Computed values

r²SCAN+U predicts that MnSi2B2O8 (Pnma) has an average volume per atom of 10.0 Å³/atom. Experimentally, KPO3 (monoclinic, P21/c) has a formation enthalpy of -1246 kJ/mol, or -2.583 eV/atom. r²SCAN0 gives KPO3 (Pbcm) (spin polarization neglected) a heat of formation of -2.47 eV atom⁻¹. the RPA on the volume (on r²SCAN's orbitals) gives Si3O5NH (Cm) a V_RPA of 16.44 Å³/atom. r²SCAN gives the (113) facet of Ni-Pd-Pt compound Ni4PdPt (P4/mmm) a surface energy of 1.74 J/m². r²SCAN+rVV10 predicts that ZrTaVO7 (zirconium tantalum vanadium oxide) (P2/c) has a D_calc of 5.23 g/cm³ and an E_coh per atom of 6.99 eV atom⁻¹. r²SCAN+U gives Li8Mn3Ge4O15 (Cm) a μ₀M (noncollinearity allowed) of 0.00 T and a ΔE = E(FM) − E(lowest order, noncollinear included) of 172 meV per magnetic atom. HSE gives SnW2O7 (tin tungsten oxide) (P2/c) a net spin moment of 0.00 μB per atom. r²SCAN predicts that BaAlSn3 (P-6m2) has a D_calc of 5.70 g/cm³, an energy relative to competing phases of 112 meV atom⁻¹, an E_coh per atom of 3.39 eV atom⁻¹ and a DOS(EF) of 0.46 per eV per atom. HSE predicts that YAuTeS (P3m1) has a calculated energy band gap of 1.70 eV. r²SCAN gives Ba3IrO5 (barium iridium oxide) (P4bm) a D_calc of 6.91 g/cm³ and an E_coh per atom of 5.30 eV atom⁻¹. the learned potential PET-MAD, at its own relaxed structure and not DFT's predicts that SrGaS3 (strontium gallium sulfide) (P1) has a MLIP-relaxed volume of 24.78 Å³/atom, a ML-potential energy of formation for structures optimised with the same potential of -1.367 eV atom⁻¹ and a machine-learned force field energy above the hull of competing phases at MLFF-optimised geometries of 97 meV atom⁻¹. r²SCAN predicts that Sr2MgAlN3 (P1) has a heat of formation of -1.05 eV atom⁻¹.